DFT results

formula	case	functional	remark	energy of the transition state relative to the gas-phase reactant [eV]
CH3CH2I* → C2H5* + I* on Ru(0001) at a C2H5 precoverage of 4.9 nm⁻²	1.02 nm² cell	r2SCAN+rVV10//rev-vdW-DF2	the same calculation in rev-vdW-DF2 missed its lab check on clean surfaces' barriers; the layer has a lower arrangement that the search missed; the program warned about an electronic state; the search may have missed a lower arrangement of the layer; any barrier to entering the layer is left out	-0.75